DFT results

Mo₂S₈VW [Pmm2]; DFT-PBE (remark: doubtful: it includes the strain energy of another functional's geometry); enthalpy of mixing ΔH<sub>mix</sub> from the Pmm2 end members W<sub>3</sub>VS<sub>8</sub> and Mo<sub>3</sub>VS<sub>8</sub> -0.624 meV/atom